Calculated properties

* Cu2Ag2SO (Cmm2): PBE Cu–neighbour distance averaged over the 2 closest atoms 1.980 Å
* Li4CuAgAu2O4 (Fmm2): PBEsol Cu–neighbour distance averaged over the 2 closest atoms 1.865 Å